Crystal & Case & Theory & Remark & Result \\
\hline
clean NiAl(110) surface & ordered monolayer of the carboxylic acid C12H24O2 (R-COOH → RCOO* + ½ H2, R = undecyl) & optB88-vdW on rev-vdW-DF2 geometries & this kind of calculation missed its lab check & packing density with the lowest energy per molecule (out of 3.46 and 4.33) 4.33 molecules/nm² \\
clean rutile GeO$_{2}$(110) & ordered monolayer of the sulfonic acid C12H26O3S (R-SO3H → RSO3* + H*, R = dodecyl, H* on a surface anion) & BEEF-vdW on rev-vdW-DF2 geometries & this kind of calculation missed its lab check; sensitive to the slab's thickness; at one density or more, not every molecule is bonded to the surface & packing density with the lowest energy per molecule (out of 2.8, 3.74 and 4.2) 2.80 molecules/nm² \\